DFT results

InSc₃Zn₂ [P4/mmm], In-site Mg (Mg_In), 25% Mg doping by r²SCAN -> mean density of states in a window of roughly ±0.4 eV centred on E_F 0.692 states/eV per atom
AgCu₄U [F-43m], Ag-site In (In_Ag), 12.5% In doping by GGA-PBEsol (remark: not the ground state) -> mean density of states in a window of roughly ±0.4 eV centred on E_F 1.372 states/eV per atom, DOS spin polarization near E_F 71.95 %, total spin magnetic moment of the cell 12.82 μB, maximum local spin moment 1.650 μB
TaMo3Se7Te [P1], P substituting for Se (site 1 of 7), 1 in 14 by r²SCAN+D3(BJ)-ATM+SOC -> mean density of states in a window of roughly ±0.4 eV centred on E_F 0.370 states/eV per atom
Al₄BPSb₄ [Cm] by DFT-LDA -> mean density of states in a window of roughly ±0.4 eV centred on E_F 0.044 states/eV per atom
BaCa₆Mg₂ [P4/mmm], neutral Xe at an interstitial site (Xeᵢ), 36-atom host supercell by HSEsol -> mean density of states in a window of roughly ±0.4 eV centred on E_F 0.892 states/eV per atom
Al₃Sc₄Ti [P4/mmm], neutral Ti vacancy (V_Ti), 32-atom host supercell by GGA-PBEsol -> mean density of states in a window of roughly ±0.4 eV centred on E_F 0.772 states/eV per atom, DOS spin polarization near E_F 2.28 %, total spin magnetic moment of the cell 8.574 μB, maximum local spin moment 1.638 μB
Mg₉Si₅ [P6₃/m], Si-site Pt (Pt_Si) (site 3 of 3), 1 of 10 replaced by r²SCAN+rVV10 -> mean density of states in a window of roughly ±0.4 eV centred on E_F 0.228 states/eV per atom
Ba3Fe2SnO9 [P4/mmm] by r²SCAN+rVV10 -> mean density of states in a window of roughly ±0.4 eV centred on E_F 0.123 states/eV per atom, DOS spin polarization near E_F 50.43 %, maximum local spin moment 3.394 μB
Ti6CuAl5 [Cmmm] by GGA-PBEsol -> mean density of states in a window of roughly ±0.4 eV centred on E_F 0.907 states/eV per atom
Mo5Ir4Rh [P4/mmm] by GGA-PBEsol -> mean density of states in a window of roughly ±0.4 eV centred on E_F 0.628 states/eV per atom
Co5CuAl6 [Cmmm], neutral Al vacancy (next to 6 Al, 6 Co and 2 Cu), 36-atom cell by HSE -> mean density of states in a window of roughly ±0.4 eV centred on E_F 0.274 states/eV per atom, DOS spin polarization near E_F -1.35 %, total spin magnetic moment of the cell 13.25 μB, maximum local spin moment 1.412 μB
CaLaP₂Pd₂ [C2/m] by r²SCAN -> mean density of states in a window of roughly ±0.4 eV centred on E_F 0.257 states/eV per atom
In₃Te₄ [R-3m], In-site Co (Co_In) (site 1 of 2), 1 of 12 replaced by optPBE-vdW -> mean density of states in a window of roughly ±0.4 eV centred on E_F 0.379 states/eV per atom
HgPb₃Sn₂Te₆ [Pm], Pb-site Ga (Ga_Pb) (site 2 of 3), 1 of 6 replaced by TASK -> mean density of states in a window of roughly ±0.4 eV centred on E_F 0.237 states/eV per atom
ordered Zr₀.₈Ti₀.₂In [P4/mmm], neutral In-on-Ti antisite (In_Ti), 40-atom host supercell by GGA-PBEsol -> mean density of states in a window of roughly ±0.4 eV centred on E_F 0.657 states/eV per atom
LaGa3 [P63/mmc], Si substituting for Ga, 1 in 18 by rMS-RPBEl -> mean density of states in a window of roughly ±0.4 eV centred on E_F 0.290 states/eV per atom
In₃O₂Y₉ [P-3m1], neutral Y vacancy (V_Y) (14-fold site), 28-atom host supercell by r²SCAN -> mean density of states in a window of roughly ±0.4 eV centred on E_F 0.775 states/eV per atom
Ir₅Nb₂V [Amm2] by optB88-vdW -> mean density of states in a window of roughly ±0.4 eV centred on E_F 0.773 states/eV per atom, DOS spin polarization near E_F 3.93 %, maximum local spin moment 0.602 μB
AlMn [Pmma] by GGA-PBEsol -> mean density of states in a window of roughly ±0.4 eV centred on E_F 0.662 states/eV per atom, DOS spin polarization near E_F -32.20 %, maximum local spin moment 2.293 μB; vs observed: AlMn (τ, P4/mmm): ordered moment 1.94 μB (for Mn)
B₂Fe₃Ho [P6/mmm] by HSE -> mean density of states in a window of roughly ±0.4 eV centred on E_F 0.568 states/eV per atom, DOS spin polarization near E_F -53.02 %, maximum local spin moment 3.406 μB
AgPt₂Se₄ [I4₁/amd], Se-site N (N_Se), 1 of 16 replaced by HISS -> mean density of states in a window of roughly ±0.4 eV centred on E_F 0.337 states/eV per atom
Au₄SbSn₂ [P2₁/m] by optB88-vdW -> mean density of states in a window of roughly ±0.4 eV centred on E_F 0.421 states/eV per atom
Ge3SiC4 [Pm], Ga substituting for Si, 1 in 4 by HSE -> mean density of states in a window of roughly ±0.4 eV centred on E_F 0.190 states/eV per atom
ordered Sn₀.₃₁₂₅Ge₀.₆₈₇₅ [Cm], Sn-site Bi (Bi_Sn) (site 1 of 5), 1 of 15 replaced by GGA-PBEsol (remark: doubtful) -> mean density of states in a window of roughly ±0.4 eV centred on E_F 0.178 states/eV per atom
Ba2MgZn3Si4 [P-4m2], Li substituting for Zn (4-fold site), 1 in 12 by r²SCAN -> mean density of states in a window of roughly ±0.4 eV centred on E_F 0.261 states/eV per atom
C₂GaZr₃ [P6₃/mmc], neutral Zr-on-Ga antisite (Zr_Ga), 36-atom host supercell by GGA-PBEsol -> mean density of states in a window of roughly ±0.4 eV centred on E_F 0.322 states/eV per atom
CuSc₆Te₂ [P-62m], Te-site S (S_Te), 1 of 6 replaced by r²SCAN -> mean density of states in a window of roughly ±0.4 eV centred on E_F 1.006 states/eV per atom
LaMg₈Zn₄ [C2/m], Mg-site Li (Li_Mg) (12-fold site), 1 of 16 replaced by MS0 (remark: doubtful) -> mean density of states in a window of roughly ±0.4 eV centred on E_F 0.353 states/eV per atom
FeSb₃Zr₅ [P6₃/mcm], Fe-site Co (Co_Fe), 1 of 4 replaced by HSE -> mean density of states in a window of roughly ±0.4 eV centred on E_F 0.491 states/eV per atom, DOS spin polarization near E_F 5.83 %, maximum local spin moment 2.852 μB
NbRu₃Ta₅W₃ [Pm], neutral W vacancy (V_W) (site 3 of 3), 24-atom host supercell by r²SCAN+D3(BJ) (remark: doubtful: the average over energy may be far from the value at the Fermi level itself, and can even change the other way) -> mean density of states in a window of roughly ±0.4 eV centred on E_F 0.427 states/eV per atom
AlV₂ [I4/mmm], neutral B at an interstitial site (Bᵢ), 27-atom host supercell by SCAN -> mean density of states in a window of roughly ±0.4 eV centred on E_F 0.812 states/eV per atom
FeGa₁₂Mn [Amm2] by DFT-LDA -> mean density of states in a window of roughly ±0.4 eV centred on E_F 0.401 states/eV per atom